Computed values

Calculations on bis(tert-butylimido)bis(dimethylamido)molybdenum adsorbed on a full inhibitor layer of acetic acid (bound by AcOH → C2H3O2* + ½ H2; 5.6 per nm²), less one molecule per cell, on bare TiN(100) (1.78 nm² cell) with rev-vdW-DF2//r2SCAN+rVV10 (remark: not checked against measurements) yield an adsorption energy of the intact molecule, negative when bound of -0.94 eV.

Calculations on MoO2Cl2 adsorbed on a full inhibitor layer of hexafluoroacetylacetone (enol) (bound by Hhfac + NH2* → C5HO2F6* + NH3; 1.7 per nm²), less one molecule per cell, on a-Si₃N₄ slab terminated by NH₂ (4.3 nm⁻²) and NH (4.3 nm⁻²) (supercell area of 1.16 nm²) with optB88-vdW//r2SCAN+rVV10 (remark: not checked against measurements; one patch of a glass that a learned potential made; the slab has a lower form) yield an adsorption energy of the intact molecule, negative when bound of -1.22 eV.